Calculated properties

Calculations on Cu3Co [R-3m] with PET-OMat-S (machine-learned potential) (remark: without LO-TO splitting) yield a highest phonon wavenumber at q = 0 (without LO–TO splitting) of 265 cm⁻¹. Calculations on KHI2 [I4/mcm] with sX-LDA (remark: without LO-TO splitting) yield a highest phonon wavenumber at q = 0 (without LO–TO splitting) of 723 cm⁻¹. Calculations on AlVO4 [F-43m] (-1% biaxial strain in the (001) plane) with DFT (LDA) (remark: without LO-TO splitting) yield a highest phonon wavenumber at q = 0 (without LO–TO splitting) of 1058 cm⁻¹. With DFT-r2SCAN, we obtain for Al3GaO4 [P1] (uniaxial strain ε = +2.4% along [001]) (remark: without LO-TO splitting) a highest phonon wavenumber at q = 0 (without LO–TO splitting) of 736 cm⁻¹. Calculations on VIr2Zn [P4/mmm] (at 8 GPa) with DFT-r2SCAN (remark: without LO-TO splitting) yield a highest phonon wavenumber at q = 0 (without LO–TO splitting) of 314 cm⁻¹. With HSE06+D3, we obtain for NS [P21/c] (under 1.5 GPa pressure) (remark: without LO-TO splitting) a highest phonon wavenumber at q = 0 (without LO–TO splitting) of 1013 cm⁻¹. Calculations on Sn4PbS2Se3 [Imm2] (under 2 GPa pressure) with PET-OMat-S (machine-learned potential) (remark: without LO-TO splitting) yield a highest phonon wavenumber at q = 0 (without LO–TO splitting) of 193 cm⁻¹. Calculations on Ru (ε = +3% along [0001], all other strain components zero) with DFT-r2SCAN (remark: without LO-TO splitting) yield a highest phonon wavenumber at q = 0 (without LO–TO splitting) of 209 cm⁻¹.